DFT results

When MoTi3Si2 (space group P-3m1) is calculated with HISS, the calculated energy gap is 0.00 eV.

We ran HISS on Zn2HgSeTe2 (space group Imm2) and found that its calculated energy gap is 1.45 eV.

When BaIr2Cd (space group R-3m) is calculated with HSE06, the calculated energy gap is 0.00 eV.

We ran HSE06 on Ba3InO (space group Pm-3m) (+2% biaxial strain in the (001) plane) and found that its calculated energy gap is 0.00 eV.

When CrAl2N3 (space group C2/m) is calculated with HSE06, the calculated energy gap is 2.64 eV.

When TiZrN2 (space group P4/mmm) is calculated with HSE06, the calculated energy gap is 0.00 eV.

When Zr4S5Se3 (space group Pm) is calculated with r2SCAN0, the calculated energy gap is 2.16 eV.

We ran optB86b-vdW on Ru4Sr2Si3Ge (space group Amm2) (at 2.5 GPa) and found that its calculated energy gap is 0.00 eV.

When MgCd3Hg2Te6 (space group P3m1) is calculated with r2SCAN, the calculated energy gap is 0.48 eV.

When GaIn2LuO6 (space group P-6m2) is calculated with HSE06, the calculated energy gap is 3.18 eV.

We ran r2SCAN+rVV10 on Au2Mg2Ca (space group I4/mmm) and found that its calculated energy gap is 0.00 eV.

We ran HSE06 on Nb3W4 (space group R-3m) and found that its calculated energy gap is 0.00 eV.

We ran sX-LDA on YCu5Sb (space group P4/mmm) (on the lattice of YPd5Sb) and found that its calculated energy gap is 0.00 eV.

We ran HSE06 on CdMgTe2 (space group Cm) and found that its calculated energy gap is 2.33 eV.

When NiNb2 (space group I4/mcm) (+1.6% isotropic strain within the (100) plane) is calculated with HSE06, the calculated energy gap is 0.00 eV.

We ran HSE06 on SrYPt2Zn2 (space group P-3m1) and found that its calculated energy gap is 0.00 eV.

When BiLa6AsO12 (space group R-3) is calculated with SCAN+rVV10, the calculated energy gap is 2.48 eV.

We ran HSE06 on Pb2MgGe2S5 (space group R3m) (lattice fixed to that of MgPb2Sn2S5) and found that its calculated energy gap is 1.53 eV.

We ran HISS on HgZnSe2 (space group I-42d) (at 4.5 GPa) and found that its calculated energy gap is 1.55 eV.

When manganese thiochromite (space group P-1) is calculated with HSE12, the calculated energy gap is 2.10 eV.

We ran SG4 on YMoC2 (space group P63/mmc) (on the lattice of ScMoC2) and found that its calculated energy gap is 0.00 eV.

We ran HSE12s on ZnHf2N (space group R-3m) and found that its calculated energy gap is 0.00 eV.

We ran HSE06 on Ga2Cd2CaN4 (space group Cm) and found that its calculated energy gap is 1.16 eV.

When SnInSb (space group P3m1) ([0001] axis strained uniaxially by +1.5%) is calculated with LAK, the calculated energy gap is 0.00 eV.